Simulation summary

Within r2SCAN, Mg2Co5B4 (#55) is found to have an atomic volume of 9.4 Å³/atom. a RuB2(110) slab (#59) was studied in r2SCAN, where its workfunction equals 5.30 eV. Within r2SCAN, the dilute limit of Cr doping in Zr4N (#64) is found to have an E_sol(Cr) of 1.30 eV, a solution energy of Cr at the solubility limit of 1.30 eV and a volume change per Cr solute atom of -5.5 Å3. Within r2SCAN, a hexagonal MoP(20-21) slab is found to have a surface energy σ of 2.26 J/m².